{"formula": "As8Te3", "sg": "R-3m, No. 166", "xc": "DFT (r2SCAN)", "density of states N(E) averaged over approximately EF ± 0.4 eV [states/eV per atom]": 0.181}
{"formula": "Cu2MnSiS3Se", "sg": "Cm, No. 8", "case": "external pressure of 2.5 GPa", "xc": "r²SCAN0", "maximum local spin moment [μ_B]": 4.510}
{"formula": "InGa3Sb3As", "sg": "R3m", "case": "-3% uniaxial strain along [11-20], other dimensions held", "xc": "DFT (r2SCAN)", "strain energy [meV/atom]": 9.190, "uniaxial stress (tension positive) [GPa]": -3.426}
{"formula": "TiNi6Ge", "sg": "P4/mmm, No. 123", "xc": "WC", "volume per atom [Å³ per atom]": 11.2}
{"formula": "Sc2GeS4", "sg": "Fd-3m, No. 227", "case": "keeping the Sc2GeSe4 lattice", "xc": "DFT (PBEsol)", "K0 [GPa]": 37}
{"formula": "Nb2CoAl3", "sg": "R-3m", "xc": "MACE-MPA-0 (machine-learned potential)", "formation energy [eV per atom]": -0.46}
{"formula": "Ti2RuNiBi2", "sg": "I-42d, No. 122", "xc": "SevenNet-0 (machine-learned potential)", "K0 [GPa]": 103}
{"formula": "Mg2Sn2PAs3", "sg": "Cc, No. 9", "xc": "MACE-MPA-0 (machine-learned potential)", "G_Hill [GPa]": 14.00, "isotropic Young's modulus in the Voigt–Reuss–Hill (VRH) scheme [GPa]": 38.36, "maximum phonon frequency at Γ (simulation cell) [cm^-1]": 342.3, "energy relative to the C2 ordering [meV/atom]": 26.09, "isotropic Poisson ratio (VRH)": 0.370, "longitudinal wave speed cL in a polycrystal [km/s]": 4.080}
{"formula": "Na3Mn2BiO6", "sg": "C2, No. 5", "case": "biaxial ε∥ = +2.25%, (001) plane", "xc": "DFT (r2SCAN)", "longest O–X distance (X = first-shell neighbor) [Å]": 2.023, "out-of-plane strain ε⊥ for the (001) orientation [%]": -1.261}
{"formula": "Cs2RbAsF6", "sg": "Fm-3m", "xc": "PBEsol+D3(BJ)", "K0 [GPa]": 43}
{"formula": "NdCu2BiO2Se2", "sg": "P4mm, No. 99", "xc": "PBEsol+U", "electron effective mass [m₀]": 0.18}
{"formula": "CaCu3Si2", "sg": "P6/mmm, No. 191", "xc": "DFT (r2SCAN)", "theoretical energy band gap [eV]": 0.00}
{"formula": "InGa3Sb2As2", "sg": "P3m1, No. 156", "xc": "PET-MAD-S 1.6 (machine-learned potential)", "formation energy [eV per atom]": -0.25}
{"formula": "YTaS4", "sg": "P2/m, No. 10", "xc": "r²SCAN+D3(BJ)", "formation energy [eV per atom]": -1.64}
{"formula": "RbPbTe2", "sg": "I4/mcm, No. 140", "xc": "DFT (PBEsol)", "formation energy [eV per atom]": -0.52}
{"formula": "LuSI", "sg": "R-3m", "xc": "HLE17", "theoretical energy band gap [eV]": 3.74}